First-principles data

cubic ZrTiMoPd intermetallic [F-43m], (110) face, 4.5 Å film; DFT-PBEsol; density of states N(E) averaged over approximately E_F ± 0.2 eV 0.760 states/eV per atom